DFT results

1. cubic InSb(110)/cubic CdS(110) heterojunction: r2SCAN+rVV10 with HSE06 band edges valence band offset ΔE_v (positive if lower in the substrate) 1.55 eV, conduction band offset ΔE_c (positive if lower in the substrate) -0.474 eV